| Crystal | Space group | Functional | Result |
|---|---|---|---|
| Ir2ZnAl | Fm-3m | r2SCAN meta-GGA | N(E_F) including spin-orbit coupling 0.24 per eV per atom; atomisation energy per atom including spin-orbit effects 5.11 eV/atom |
| Cs3Ca2NpS6 | C2/m | r2SCAN+rVV10 | Cs 5p orbital occupancy per atom 6.0; VBM-referenced center of mass of the occupied Cs 5p partial DOS -8.31 eV; Np 6d orbital occupancy per atom 2.6; Np 5f orbital occupancy per atom 3.9; VBM-referenced center of mass of the occupied Np 5f partial DOS -0.96 eV; S 3p orbital occupancy per atom 5.0 |
| RbLu2CuSe3S | Cmcm | r2SCAN shifted to the HSE06 gap | refractive index along the a axis at 589 nm 2.72; RI at 589 nm (along b) 2.60; n (E ∥ c, λ = 589 nm) 2.69 |
| HgNiOsO6 | P312 | r2SCAN+U | Curie-Weiss temperature θ_CW -56 K |